{"formula": "cobalt monosilicide", "sg": "P2_13", "case": "[010](001) slip, interplanar spacing 1.28 Å at the slip plane", "xc": "DFT-r2SCAN", "remark": "not checked against measurements", "greatest restoring stress (relaxed only along the normal) [GPa]": 25.19}
{"formula": "IrAl", "sg": "Pm-3m", "case": "glide on (110) with slip vector 1/2[1-11], stretched by 3% perpendicular to the plane, with the work term for that constant stress included", "xc": "DFT-r2SCAN", "remark": "not checked against measurements", "greatest restoring stress (relaxed only along the normal) [GPa]": 7.84, "fault energy after the whole slip (relaxed only along the normal) [mJ/m²]": 1014}
{"formula": "zirconium carbide", "sg": "Fm-3m", "case": "glide on (111) with slip vector 1/6[-1-12]", "xc": "DFT-r2SCAN", "remark": "not checked against measurements", "greatest restoring stress (relaxed only along the normal) [GPa]": 24.09, "fault energy after the whole slip (relaxed only along the normal) [mJ/m²]": 2759}
{"formula": "NiGa", "sg": "Pm-3m", "case": "slip by 1/2[1-11] on (110)", "xc": "DFT-r2SCAN", "remark": "not checked against measurements", "greatest restoring stress (relaxed only along the normal) [GPa]": 5.61, "fault energy after the whole slip (relaxed only along the normal) [mJ/m²]": 554}
{"formula": "rhodium aluminide", "sg": "Pm-3m", "case": "glide on (110) with slip vector 1/2[1-11], stretched by 3% perpendicular to the plane, with the work term for that constant stress included", "xc": "DFT-r2SCAN", "remark": "not checked against measurements", "greatest restoring stress (relaxed only along the normal) [GPa]": 9.91, "fault energy after the whole slip (relaxed only along the normal) [mJ/m²]": 979}